Calculated properties

- cubic antiperovskite BiCa3N, (210) slab, terminated by a half layer of CaBi, with Ca2N beneath, from the bulk band edges: r²SCAN conduction band minimum below the vacuum level 2.36 eV
- GaCuTeS in Cc, F substitutional on S (FS), at the defect's most favorable μ limit: r2SCAN with HSE06 band edges defect formation energy ΔHD,q (q = +1, EF = EV) 0.89 eV, defect formation energy ΔHD,q (q = 0, EF = EV) 1.97 eV, defect formation energy ΔHD,q (q = -1, EF = EV) 2.57 eV